Simulation summary

With r2SCAN-D4//ωB97X-D3(BJ), we obtain for the gas-phase reaction Si(CH3)3(OCH3) + Si(OH)(CH3)(OSiH3)2 → Si(CH3)(OSiH3)2(OSi(CH3)3) + CH3OH (second reactant: a molecular model of a silanol beside a methyl; surface modeled: a low-k organosilicate) (remark: not checked against measurements) an activation enthalpy at 298 K (from separated reactants, singlet path) of 88.3 kJ/mol.
With PBEsol with a finer k-mesh on r2SCAN+rVV10 geometries, we obtain for a parallel-plate capacitor of wurtzite-type Al0.67Sc0.33N(0001) with both Pt(111) plates grounded (8 cation planes thick, ordered alloy with zigzag chains of the rarer cation, fcc Pt strained to fit the film, single domain, with 1 N added for each outermost cation at its top interface, at the top electrode) (remark: the same calculation in r2SCAN+rVV10 missed its lab check; an interface reacted; includes any change in the interface's bonding) a change in the electron barrier on polarization switching (pointing away from the electrode minus toward it) of 0.44 eV.
With rev-vdW-DF2//r2SCAN+rVV10, we obtain for the etch step *MoCl3 + *Cl → MoCl4(g) (the Mo is an adatom, and takes Cl from the terrace) on (110) surface of molybdenum carrying 0.9 Cl per nm² on the terrace (1.12 nm² surface cell) (remark: not checked against measurements; the open-shell product is less sure) a desorption energy of the gaseous product (from its lowest adsorbed form found) of 5.73 eV.
With r2SCAN with spin–orbit coupling, we obtain for InMg (space group #123) (crystal structure from r2SCAN) a ballistic conductance per area (across the (001) plane) of 0.840 ×10¹⁵ S/m², a ballistic conductance per area (across the (100) plane) of 0.888 ×10¹⁵ S/m², a ballistic conductance per area (across the (110) plane) of 0.974 ×10¹⁵ S/m², a ballistic conductance per area (across the (101) plane) of 0.880 ×10¹⁵ S/m² and a ballistic conductance per area (across the (111) plane) of 0.965 ×10¹⁵ S/m².
Calculations on the reaction CCC* → C2* + C* on Si-terminated C54-TiSi2(111) with RPBE//rev-vdW-DF2 (remark: not checked against measurements; the surface itself rearranges) yield a reaction energy (each species adsorbed separately) of 0.08 eV.
Calculations on TiCl4 on an initially clean, non-crystalline Al2O3 surface (intact molecule, surface coverage 0.90 nm^-2) with r2SCAN+rVV10 (remark: one small patch, and a learned potential made the glass; at best metastable, as a reacted form is lower in r2SCAN+rVV10) yield a shortest bond from adsorbate Cl to surface Al of 2.22 Å, a shortest bond from adsorbate Ti to surface O of 1.98 Å and a largest change in Ti-Cl bond length on adsorption of 0.345 Å.
With r2SCAN+rVV10, we obtain for an Pd(110) substrate with a pseudomorphic V coating (1 ML thick) (remark: the slab's magnetism may be an artefact) a work function of 3.86 eV, a shortest distance from the first layer to substrate Pd of 2.52 Å, a Bader charge per atom of the first layer of 0.88 e, a magnitude of the top layer's Hirshfeld spin moment per atom of 2.53 μB and a top layer's d-band centre relative to the Fermi level of 0.58 eV.
With rev-vdW-DF2, we obtain for the transfer of SnCl2 from the crystal to the gas phase (chain structure, space group Pnma, 4 formula units per primitive cell) (remark: this method missed its lab check on differences between like compounds) a change in zero-point energy on sublimation of -1.6 kJ/mol.
Calculations on a Ga atom (bonded to 5 O; 2.50 Å from the defect) at interstitial H (charge +1; as a hydroxyl; nearest metals Ga at 2.5 Å, In at 2.7 Å, Zn at 2.7 Å, In at 2.9 Å and Ga at 2.9 Å) in a-In–Ga–Zn–O with cation ratio In:Ga:Zn = 1:2:1 with LAK on r2SCAN geometries (remark: such values missed their lab check; a learned potential made the glass) yield a quadrupole coupling C_Q of ⁷¹Ga of -21.4 MHz.
Calculations on a Si dangling bond (backed by three Si) with N in place of the Si near the interface of nitrided SiO2 on Si(001) (z = 1.4 Å into Si, with z = 0 at interface 1) with HSE06 (remark: one site in one model) yield a net spin moment (charge state 0) of 0.00 μB, a length of the N atom's shortest bond, to Si (charge state 0) of 1.829 Å and an intrinsic atomic orbital (IAO) charge of the N atom (charge state 0) of -0.96 e.
With r2SCAN+rVV10, we obtain for Cu_6 cluster on monolayer MoTe2 (lowest total energy among the structures sampled, no cluster-surface reaction) (remark: this method missed its lab check; the program warned about an electronic state) an energy to detach one atom as an isolated adatom of 1.74 eV.
With r2SCAN + transition-state theory, we obtain for interstitial H in amorphous In-Ga-O with an In/Ga atomic ratio of 3/1 (180-atom supercell, sample 2) (remark: a learned potential made the glass; not checked against measurements) a ratio of the proton's diffusivity to the deuteron's (at 100 °C) of 3.9, a ratio of the proton's diffusivity to the deuteron's (at 200 °C) of 2.7, a ratio of the proton's diffusivity to the deuteron's (at 300 °C) of 2.1 and a ratio of the proton's diffusivity to the deuteron's (at 400 °C) of 1.9.
With transition-state theory on HSE06-D3(BJ)//r2SCAN+rVV10, we obtain for the reaction O-H* + HfCl4 → O-HfCl3* + HCl at a full inhibitor layer of acetylacetone (enol) (bound by Hacac + OH* → C5H7O2* + H2O; 2.8 per nm²) on native copper oxide modeled as Cu2O(100) with 5.6 bridging OH nm⁻² (1.43 nm² supercell, gas pressure 10 Pa) (remark: not checked against measurements; with estimated vibrations) a Arrhenius activation energy of the reaction from the adsorbed state (250 °C) of 0.88 eV, a log10 of the rate constant of the reaction from the adsorbed state in s⁻¹ (250 °C) of 3.5, a log10 of the reverse rate constant in s⁻¹ (250 °C) of 11.8 and a log10 of the reaction probability per collision (250 °C) of -9.9.
With transition-state theory on HSE06-D3(BJ)//r2SCAN+rVV10, we obtain for the reaction OH* + BuSH → SBu* + H2O (BuSH = butanethiol) on low-cristobalite SiO2(101) carrying 4.9 single (non-geminal) silanols per nm² (1.63 nm² supercell, gas pressure 10 Pa) (remark: r2SCAN+rVV10 missed its lab check on sticking probabilities) a Arrhenius activation energy of the reaction from the adsorbed state (250 °C) of 1.49 eV, a log10 of the rate constant of the reaction from the adsorbed state in s⁻¹ (250 °C) of -2.7, a log10 of the reverse rate constant in s⁻¹ (250 °C) of 9.3 and a log10 of the reaction probability per collision (250 °C) of -13.9.
Calculations on BiNi2Y5 (space group #140) (crystal structure from r2SCAN) with LAK yield a ballistic conductance per area (across the (001) plane) of 0.239 ×10¹⁵ S/m², a ballistic conductance per area (across the (100) plane) of 0.247 ×10¹⁵ S/m², a ballistic conductance per area (across the (110) plane) of 0.236 ×10¹⁵ S/m², a ballistic conductance per area (across the (101) plane) of 0.253 ×10¹⁵ S/m² and a ballistic conductance per area (across the (111) plane) of 0.243 ×10¹⁵ S/m².
Calculations on gaseous n-C4F9⁺ (singlet, cation of: nonafluorobutyl radical) with ωB97X-D3(BJ) yield a zero-point energy of 1.404 eV.
With rev-vdW-DF2, we obtain for P substituting for one Co atom at a depth of 0.7 Å in Si-terminated CoSi2(111) (remark: this method missed its lab check on pure metals; the thin clean slab is slightly more stable with its upper planes slid) a substitution energy (P taken from gaseous PH3 minus 3/2 H2, Co returned to ferromagnetic solid Co) of 0.51 eV and a segregation energy (from the like site 3.8 Å deep, negative if this site is favored) of -0.77 eV.
Calculations on a Cl atom (bonded to Al, and to Si of the surface; one of 2 alike) of intact adsorbed AlCl3 on beta-Si3N4 (0001) (clean surface) (adsorbed at an areal density of 0.67/nm²) with PBEsol ΔSCF on r2SCAN+rVV10 geometries (remark: its lab check passed, but had no case like this; the surface is metastable, as it has a lower form; at best metastable, as a reacted form is lower) yield a core-level Cl 2p3/2 binding energy (from the vacuum level of the adsorbate-free surface, calibrated to one measured line) of 206.35 eV.
With HSE06 on r2SCAN geometries, we obtain for an O atom (neighbours Ga at 1.87 Å (which has 5 O), Ga at 1.92 Å (3 O), Zn at 1.93 Å (4 O); 3.07 Å from the defect) at an O vacancy (charge 0; the missing O was bonded to 3 Ga; nearest metals Ga at 1.6 Å, Ga at 1.7 Å, Ga at 2.4 Å, Ga at 2.8 Å and Zn at 3.1 Å) in amorphous GaZnO_x (Ga/Zn = 2/1) (remark: such values missed their lab check; a learned potential made the glass; includes a lasting rearrangement of the glass) a quadrupole coupling C_Q of ¹⁷O of 5.09 MHz and a field-gradient asymmetry η of 0.58.
With r2SCAN, we obtain for a substitutional P impurity (P(Ge)) in Ge (at the measured lattice, charge +1, Td symmetry, local vibrational mode: the only one, 3-fold degenerate) a harmonic wavenumber of 337 cm-1 and a harmonic wavenumber (64-site cell, one k-point) of 336 cm-1.
With r2SCAN on r2SCAN+rVV10 geometries, we obtain for a Cl atom (bonded to 3 Ir of the surface) of reacted BCl3 (split into BCl2 (on Ir) and Cl (on Ir)) on bare Ir(111) surface (adsorbed at an areal density of 0.98/nm²) (remark: other products may be lower) a Bader charge of Cl (ground state) of -0.36 e, a Bader charge of Cl (with the core hole, counting its charge) of 0.01 e and an adsorbate's gain of Bader electrons with the core hole (which overstates the charge transfer) of 0.67.
Calculations on the gas-phase reaction ZnMeBr → ZnMe + Br with ωB97M-V//PBE0-D3(BJ) in PySCF yield a bond dissociation enthalpy at 298 K of 396.5 kJ/mol.
With HSE06 on r2SCAN geometries, we obtain for an O atom (bonded to 3 In and 1 Zn; 3.01 Å from the defect) at an O vacancy holding two H (charge +2; as one H on metal and a hydroxyl; the missing O was bonded to 2 In, 1 Ga and 1 Zn; nearest metals Ga at 1.7 Å, Zn at 2.2 Å, In at 2.3 Å, In at 2.3 Å and In at 3.7 Å) in amorphous InGaZnO4 quenched at 270 K/ps (remark: such values missed their lab check; a learned potential made the glass) a quadrupole coupling C_Q of ¹⁷O of 3.85 MHz.
With HSE06+D3(BJ)//r2SCAN+rVV10, we obtain for the clean AlN(10-10) surface with an adsorbed Rh_4 cluster (prior to any reaction with the substrate) (remark: the same calculation in r2SCAN+rVV10 missed its lab check; a larger cell may hold a lower, longer shape) an energy of the heaped or upright form less the flat-lying form of 0.16 eV.